Task: estimate the r2SCAN+rVV10 result for tetrakis(dimethylamido)molybdenum adsorbed on a full inhibitor layer of acetylacetone (enol) (bound by Hacac → C5H7O2* + ½ H2; 3.4 per nm²), less one molecule per cell, on bare TiN(100) (1.78 nm² cell).
Answer: nearest-neighbor distance from the molecule's H to surface Ti 2.77 angstrom, precursor Mo height above the top non-hydrogen atom of the undisturbed layer 2.2 angstrom and net Bader charge of the adsorbed molecule 0.05 e